At the HSE06 on r2SCAN geometries level, the I2 stacking fault on (0001) in a random wurtzite Al0.5In0.5N alloy (without segregation) (remark: the same calculation in r2SCAN missed its lab check; one plane may not have kept its fault) shows a fault energy γ of 106 mJ/m².
At the HSE06 level, a complex of hydrogen at an interstitial site and an oxygen vacancy defect in monoclinic ZrHfO₄ (space group No. 7) (atomically ordered alloy, global-minimum geometry for each charge state q) (remark: not checked against measurements) shows a lowest principal elastic dipole moment at charge -3 and EF = Ev (positive sign: defect expands the lattice) of -5.8 eV, an intermediate principal double-force moment of the defect (elastic dipole, positive = expansive), charge -3, Fermi level at the top of the valence band of 8.9 eV and a maximum eigenvalue of the elastic dipole tensor Pij for q = -3 and EF = E_VBM (positive = expansive) of 14.5 eV.
According to r2SCAN+rVV10//rev-vdW-DF2, the formation of SiOC(CH₃)(CHC(CH₃)(O))* and I* from SiIOC(CH₃)(CHC(CH₃)(O))* on the IrSi(011) surface terminated by Si atoms (axes chosen so that b < a < c) (remark: not checked against measurements) has an energy change of the surface reaction, each species adsorbed on its own of 0.46 eV.
According to r2SCAN+rVV10, cation–anion co-doped tetragonal ZrO₂ (P42/nmc) with La on 12.5% of cation sites and F on 6.25% of anion sites (no applied stress, one SQS realization with cell contents Zr₂₈La₄O₆₀F₄) (remark: not checked against measurements; the tetragonal cell is distorted, and is tetragonal only on average) has a calculated band-gap energy (counting any defect levels) of 4.44 eV.
According to RPBE//r2SCAN+rVV10, the etch step *AlF + *N + HF(g) + HF(g) → *AlF-F + *N-H + HF(g) (HF splitting its H-F bond over AlF and N, with a second HF as the proton's relay) on AlN(101̄0) with all outermost Al and N atoms singly capped by F and H respectively (0.93 nm² supercell) (remark: not checked against measurements; a higher saddle may lie on the way; the saddle covers only a later part of the step) has an activation barrier relative to the adsorbed reactants of 1.95 eV and an E(TS) − E(separated reactants) of 1.63 eV.
At the HSE06 level, chromium diffusing interstitially in monoclinic ZnGaInO₄ (space group No. 10) (with its cations ordered, path: the lowest for long-range travel along one line, charge +3) (remark: depends on the cell's size; not checked against measurements) shows an activation energy for migration of 1.39 eV.
According to a collision-limit estimate on ωB97M-V//PBE0-D3(BJ), the gas-phase reaction AsH2(OSiMe3) → AsH2 + OSiMe3 (remark: not checked against measurements) has a log10 of an upper bound on the high-pressure rate constant in s⁻¹ at 200 °C of -18.1, a log10 of an upper bound on the high-pressure rate constant in s⁻¹ at 300 °C of -11.8 and a log10 of an upper bound on the high-pressure rate constant in s⁻¹ at 400 °C of -7.3.
According to PBE0-D3(BJ)//ωB97X-D3(BJ), the gas-phase ion-pair dissociation e⁻ + MoH₂Cl₃ → MoHCl₃⁺ + H⁻ + e⁻ (remark: not checked against measurements) has a thermochemical onset at 0 K of 10.15 eV.
At the TASK on r2SCAN+rVV10 geometries level, vanadium-doped 2H-MoSe₂ (P63/mmc) at a doping level of 3.2×10²⁰ atoms/cm³ (2% Mo-site substitution) (bulk layered material, ordered neutral dopants, lattice constants fixed at pristine r2SCAN+rVV10 values, SOC neglected) (remark: not checked against measurements) shows an EV − EF of 0.158 eV and an E_CBM − EF of 1.346 eV.
At the HSE06-D3(BJ)//r2SCAN+rVV10 level, the reaction N-H* + Sn(NMe2)4 → N-Sn(NMe2)3* + HNMe2 (first ligand exchange) on NH₂-functionalized α-cristobalite SiO₂(101) with 4.9 groups/nm² (surface cell area 1.63 nm²) (remark: not checked against measurements; the surface is metastable, as it has a lower form) shows an energy of adsorption before reaction, with negative values for bound states of -0.93 eV, a ΔE_rxn from the separated reactants to the separated products of -0.76 eV, a reaction energy from separated reactants to separated products, best site found of -0.89 eV, an E_rxn with the gaseous product still adsorbed, relative to the separated reactants of -0.71 eV and an E_des of the gaseous product of -0.06 eV.
According to harmonic transition-state theory on RPBE//rev-vdW-DF2, TaNCl₂* → TaCl₂* + N* on ε-TaN(101̄1) (N-terminated) (remark: the saddle has no imaginary mode on a rigid slab) has a log10 of the forward rate coefficient in s⁻¹ at 200 °C of -4.0, a log10 of the forward rate coefficient in s⁻¹ at 300 °C of -1.1, a log10 of the forward rate coefficient in s⁻¹ at 400 °C of 1.0 and a common logarithm of the rate constant of the back reaction in s⁻¹ per site, at 300 °C and unit coverages of 7.8.
At the HSE06 level, Cl substituting for O in a stack of amorphous SiO₂ sandwiched between Ru(0001) electrodes, with 1.1 nm⁻² of excess O (2-fold Si-coordinated site in a-SiO₂, 9.8 Å from the electrode's outermost plane at interface 2, 10.5×10¹³ cm⁻²) (remark: one site in one model; the defect moves or rebonds away from this site; run without spin) shows a charge state q(EF = EF,electrode) of 1 e, a number of electrons transferred from the defect to the electrode (Bader) of 0.56, a nearest-neighbour distance of the Cl atom (Cl–Si) of 1.98 Å and a Bader charge of the Cl atom of -0.77 e.
According to B3LYP-D4/C-PCM with 12 explicit outer waters, [V(H₂O)₆]²⁺ in aqueous solution (oct., spin mult. 4) has an average V–O distance to the coordinated water molecules of 2.176 Å, an avg. no. of H-bonds donated to outer H₂O of 12 and an avg. no. of H-bonds accepted from outer H₂O of 5.
According to rev-vdW-DF2, the CF₃ adsorbate on Mo(110) has a smallest bond length between F of the adsorbate and Mo of the surface of 2.39 Å, a smallest bond length between C of the adsorbate and Mo of the surface of 2.23 Å and a d_max(F-C) within the adsorbate of 1.45 Å.
At the transition-state theory on optB88-vdW//r2SCAN+rVV10 level, the reaction [C4H9O3P]H* + MoO2Cl2 → [C4H9O3P]MoOCl2(OH)* at a full inhibitor layer of butylphosphonic acid (bound by BuPO3H2 → PC4H10O3* + ½ H2; 5.4 per nm²), less one molecule per cell, on clean (110) facet of W (1.48 nm² periodic slab, gas held at 10 Pa) (remark: not checked against measurements; from a constrained structure, not a true saddle; its electronic state is in doubt; other bonds change too; the adsorbed precursor is ionized, so this holds only at about one per cell; the reference layer relaxed to a lower form; the top may be a constrained point on the way into the layer; with estimated vibrations) shows a log10(net TOF / s⁻¹) at 250 °C, without competing reactions of 4.2, a log10(net TOF / s⁻¹) at 400 °C, without competing reactions of 3.2 and a log10(net TOF / s⁻¹) at 550 °C, without competing reactions of 0.1.
According to LC-ωPBE, an N-Si2 dangling bond near the polar GaN/Si₃N₄ interfaces (5.5 Å into the amorphous Si3N4 from interface 1, the Ga face, (0001), of GaN against Si3N4, total charge 0, reaction: N• + H2 → N-H + H) (remark: one path at one site in one model; an end point may not be fully relaxed; the path dips below its end; not checked against measurements) has an energy of the final state with respect to the neutral dangling bond plus free H₂ of -0.05 eV.
According to DD-r2SCAN, a native oxygen interstitial in cubic In₂O₃ (net magnetization 1 μB (q = +1), 0 μB (q = 0)) (remark: the host also self-traps holes; such barriers missed their lab check, and real ones can be far lower) has an activation barrier for capture of a hole at charge 0, Marcus model of 0.00 eV.
At the PBEsol on r2SCAN+rVV10 geometries level, a free-standing (101) slab of tetragonal (P42/nmc) HfO₂ with 6 cation layers (indexed on a 3.6 × 3.6 × 5.2 Å cell, 1×2 cell, bare, doped with 2 La for Hf and 1 O vacancy per 89 Å² cell, dopants in the outermost cation layer) (remark: the same calculation in r2SCAN+rVV10 missed its lab check; the doped film is only metastable; the doped film is only metastable with the dopants in the middle) shows a La segregation energy with respect to the middle of the slab (negative values favour segregation) of -1.659 eV per La.
At the ωB97M-V/SMD//B3LYP-D4 level, the GeH₂(OH)-SnH₃ + CH3C(O)OOH reaction in water (Ge-Sn bond oxidation, cluster model of GeSn) (one-step oxidation, [etchant] = 1 M, 3 extra explicit H2O) (remark: this method missed its lab check) shows an electronic energy of the entrance-channel complex relative to the separated-reactant asymptote of -35.3 kJ/mol and an electronic energy of the exit-channel complex relative to the separated-reactant asymptote of -425.9 kJ/mol.
According to ωB97M-V/SMD//B3LYP-D4, HF-induced Ge–H bond breaking in the SiGe model cluster GeH(SiH₃)F–H in water (with 3 extra explicit water molecules and 1 M etchant, via an associative route) (remark: this method missed its lab check; ωB97M-V's barriers for Ge and SiGe are far above those from measured etch rates) has a Gibbs free energy barrier at 25 °C (largest rise from the reactants or any preceding minimum) of 125.9 kJ/mol, a log10 of the reaction rate per bond in 1/s from the Eyring equation at 25 °C with 1 M etchant of -9.3 and a per-bond log_10(k_TST/L mol⁻¹ s⁻¹) at 25 °C in the dilute limit of -9.3.
At the optB88-vdW//r2SCAN+rVV10 level, the reaction O-H* + Hf(NEtMe)4 → O-Hf(NEtMe)3* + HNEtMe (Hf(NEtMe)4 = tetrakis(ethylmethylamido)hafnium) on hydroxylated monoclinic ZrO₂(1̄11) facet bearing 4.5 bridging OH groups per square nanometer (1.33 nm² surface unit cell) (remark: r2SCAN+rVV10 missed its lab check on barriers) shows an apparent barrier (transition state vs. separated reactants) of -1.91 eV.
According to rev-vdW-DF2, decomposition of surface-bound H₂O to OH* and H* on Ru/Si-terminated CsCl-type RuSi (110) (remark: this method missed its lab check) has a reaction barrier measured from the adsorbed reactant of 0.83 eV and a saddle-point energy with respect to the gaseous reactant of 0.39 eV.
According to TASK, O vacancy with added N near the amorphous Al₂O₃/amorphous InGaZnO₄ interface (0.2 Å into the a-InGaZnO₄ from interface 1) (remark: one site in one model; includes a wider rearrangement of the stack; the same calculation in HSE06 missed its lab check) has an E(+4/+2) − EV, with EV of amorphous InGaZnO₄ of 1.05 eV, an E(+2/0) − EV, with EV of amorphous InGaZnO₄ of 1.11 eV and an E(+2/-1) − EV, with EV of amorphous InGaZnO₄ of 1.16 eV.
According to HSE06, O2 on Se's site in free-standing monolayer PdSe2 (pentagonal) (remark: such values missed their lab check) has a (-/0) defect level above the top of the valence band of 2.33 eV, a (-/0) defect level below the bottom of the conduction band of -0.12 eV and a (0/-1) charge transition level relative to the vacuum level of -3.65 eV.